When Ca4Mn2O7 (Cmce) is calculated with r²SCAN+U, the constant-volume specific heat capacity at 298 K is 0.680 J/(g K).

We ran r²SCAN+rVV10 on Na3SmBr6 (#148) and found that its constant-volume specific heat capacity at 298 K is 0.347 J/(g K).

When SrZnV2O7 (#14) is calculated with DFT (r2SCAN), the constant-volume specific heat capacity at 298 K is 0.559 J/(g K).

We ran DFT (r2SCAN) on ordered In0.5Ga0.5F3 (#148) and found that its constant-volume specific heat capacity at 298 K is 0.554 J/(g K).

We ran DFT (r2SCAN) on GdTa3O9 (#12) and found that its constant-volume specific heat capacity at 298 K is 0.289 J/(g K).

We ran DFT (r2SCAN) on Ga8As7P (F-43m) and found that its constant-volume specific heat capacity at 298 K is 0.331 J/(g K).

We ran r²SCAN+rVV10 on Ag2ZnSiTe4 (#121) and found that its constant-volume specific heat capacity at 298 K is 0.233 J/(g K).

We ran r²SCAN+U on Na6MnO4 (P63mc) and found that its constant-volume specific heat capacity at 298 K is 0.940 J/(g K).

When CaMgTe2 (#166) is calculated with r²SCAN+rVV10, the constant-volume specific heat capacity at 298 K is 0.301 J/(g K).

When MgCd2Te3 (Cc) is calculated with r²SCAN+rVV10, the constant-volume specific heat capacity at 298 K is 0.228 J/(g K).

When La4Cu6MnS10 (#2) is calculated with DFT (r2SCAN), the constant-volume specific heat capacity at 298 K is 0.373 J/(g K).

We ran r²SCAN+rVV10 on La3CuSnSe7 (#173) and found that its constant-volume specific heat capacity at 298 K is 0.250 J/(g K).

When sulfoapatite Ba10(PO4)6S is calculated with DFT (r2SCAN), the constant-volume specific heat capacity at 298 K is 0.378 J/(g K).

When LaMg3As3 (R-3) is calculated with r²SCAN+rVV10, the constant-volume specific heat capacity at 298 K is 0.372 J/(g K).

We ran r²SCAN+rVV10 on Ba2Ca2SbAsO (#107) and found that its constant-volume specific heat capacity at 298 K is 0.291 J/(g K).

When goethite (FeO(OH)) (Pnma) is calculated with r²SCAN+U, the constant-volume specific heat capacity at 298 K is 0.698 J/(g K).

When BaY2ZnO5 (#62) is calculated with DFT (r2SCAN), the constant-volume specific heat capacity at 298 K is 0.409 J/(g K).

We ran r²SCAN+U on InMoO4 (#14) and found that its constant-volume specific heat capacity at 298 K is 0.414 J/(g K).

We ran r²SCAN+U on SrCo2(AsO4)2 (R-3) and found that its constant-volume specific heat capacity at 298 K is 0.505 J/(g K).

When NZP-type TlZr2(PO4)3 is calculated with DFT (r2SCAN), the constant-volume specific heat capacity at 298 K is 0.449 J/(g K).

When natisite-type Li2VSiO5 is calculated with r²SCAN+U, the constant-volume specific heat capacity at 298 K is 0.886 J/(g K).